O6Sr2TiZr (I4/m) / vdW-DF-cx (remark: doubtful: it includes the strain energy of another functional's geometry) / SrTiO3–SrZrO3 mixing energy (I4/mcm endmembers as reference) 8.456 meV atom⁻¹